formula  system  functional  remark  result
H interstitial near the interface of pseudomorphic In0.5Ga0.5As with InP(001)  3.4 Å into the InP from interface 1, bonded to 1 P at charge +1, bonded to 1 In at charge -1, Fermi level at the VBM of In0.5Ga0.5As, against H2 molecules  HSE06  one site in one model; not checked against measurements  formation energy, charge state 0 1.72 eV
cyclo-CCH2CH2CCHCH2CHCH adsorbed on Ir(100)  -  r²SCAN+rVV10//rev-vdW-DF2  the same calculation in rev-vdW-DF2 missed its lab check  formation energy referenced to gas-phase CH4 and H2 6.63 eV
NH2NH adsorbed on Ru(0001) precovered with 1.3 hfac per nm²  1.59 nm² cell, hfac: hexafluoroacetylacetonate  optB88-vdW//rev-vdW-DF2  the same calculation in rev-vdW-DF2 missed its lab check on clean surfaces  formation energy referenced to gas-phase NH3 and H2 -0.38 eV
CH3O adsorbed on Al-terminated D023-ZrAl3(110)  -  r²SCAN+rVV10//rev-vdW-DF2  the same calculation in rev-vdW-DF2 missed its lab check  formation energy relative to CH4(g), H2O(g) and H2(g) -0.65 eV
CH3CHI adsorbed on Mo(110) with an O precoverage of 10.7 nm⁻²  1.12 nm² of surface per periodic cell  RPBE//rev-vdW-DF2  the same calculation in rev-vdW-DF2 missed its lab check on clean surfaces; the layer rearranges into a higher form than its reference, and a lower one may exist; an adsorbed state may be short-lived; the layer has a lower arrangement that the search missed  formation energy relative to CH4(g), HI(g) and H2(g) 2.43 eV
SiH3SiHSiH3 adsorbed on Ni/Si-terminated NiSi(111) precovered with 1.7 CH2CHCH2 per nm²  1.16 nm² cell  r²SCAN+rVV10//rev-vdW-DF2  the same calculation in rev-vdW-DF2 missed its lab check on clean surfaces  formation energy referenced to gas-phase SiH4 and H2 -1.21 eV; adsorption energy penalty vs. the clean surface (positive = weaker binding) 0.01 eV
AlHCp adsorbed on Al-terminated NiAl(100)  -  r²SCAN+rVV10//rev-vdW-DF2  the same calculation in rev-vdW-DF2 missed its lab check; an adsorbate's ring lies on the surface, and has nearly left its metal  reaction energy of formation from solid aluminum, gaseous CH4 and gaseous H2 4.26 eV
interstitial carbon close to the interface of Al2O3 with the (0001) face of 4H-SiC  2.8 Å into the amorphous Al2O3 from interface 1, the Si face, (0001), of 4H-SiC against Al2O3, bonded to 1 Al + 2 O at charge +2, bonded to 2 Al + 1 H + 1 O at charge -2, Fermi level at the VBM of 4H-SiC, against graphite  HSE06  one site in one model; not checked against measurements  formation energy, charge state +1 3.02 eV